compound  method  remark  thermochemical reaction threshold ΔE(0 K) [eV]
gas-phase dissociative ionization e⁻ + YMe3 → YMe2 + CH3⁺ + 2 e⁻  ωB97M-V//ωB97X-D3(BJ)  not checked against measurements  12.62
electron-impact ion-pair formation from gas-phase Nb(SH)4 yielding Nb(SH)3⁺ and SH⁻  r2SCAN-D4//ωB97X-D3(BJ)  not checked against measurements  8.59
the gas-phase dissociative ionization e⁻ + GeMe3(NH2) → GeMe2(NH2) + CH3⁺ + 2 e⁻  PBE0-D3(BJ)//ωB97X-D3(BJ)  not checked against measurements  13.21
the gas-phase dissociative ionization e⁻ + H2Se → SeH + H⁺ + 2 e⁻  B2GP-PLYP-D3(BJ)//ωB97X-D3(BJ)  not checked against measurements  16.78
dipolar dissociation (DD) channel e⁻ + SiHClBrI → I⁻ + [SiHClBr]⁺ + e⁻ (gas phase)  B2GP-PLYP-D3(BJ)//ωB97X-D3(BJ)  not checked against measurements  7.84
gas-phase dissociative ionization e⁻ + BBr3(SMe2) → BBr3 + Me2S⁺ + 2 e⁻  CCSD(T)//ωB97X-D3(BJ)  not checked against measurements  9.49
gas-phase ion-pair formation e⁻ + AlMe(OH) → Al(OH)⁺ + CH3⁻ + e⁻  B2GP-PLYP-D3(BJ)//ωB97X-D3(BJ)  not checked against measurements  10.30
dipolar dissociation (DD) channel e⁻ + TiOCl2 → Cl⁻ + [TiOCl]⁺ + e⁻ (gas phase)  B2GP-PLYP-D3(BJ)//ωB97X-D3(BJ)  not checked against measurements  9.00